Calculated properties

formula	symmetry	case	method	remark	result
trigonal NTa2	P-31m, trigonal	Ag diffusing interstitially	HSE06 on r2SCAN geometries	not checked against measurements; a hybrid on so coarse a k-mesh is unreliable in a metal	in-plane migration barrier, (001) plane 1.25 eV
hexagonal AlCTi2	P63/mmc, hexagonal	Ag diffusion via vacancies, on the Al sublattice, in a pair with one Al vacancy	optB86b-vdW on r2SCAN geometries	not checked against measurements; activation energies built on it missed their lab check	in-plane migration barrier, (001) plane 0.83 eV; E_saddle,max (solute hops) − E_min (solute–vacancy pair) 0.32 eV
tetragonal CNTi2	I41/amd, tetragonal	Al diffusion via vacancies, ordered alloy, substitutional on the Ti site, paired with a Ti vacancy	r2SCAN	not checked against measurements; activation energies built on it missed their lab check	Em (3D) 4.23 eV; E_saddle,max (solute hops) − E_min (solute–vacancy pair) 2.52 eV
trigonal CTa2	P-3m1, trigonal	W diffusing interstitially	PBEsol on r2SCAN geometries	not checked against measurements	in-plane migration barrier, (001) plane 2.80 eV; upper limit on the migration energy for diffusion in all three dimensions 3.39 eV; solution energy at the highest saddle point, relative to bulk W 10.72 eV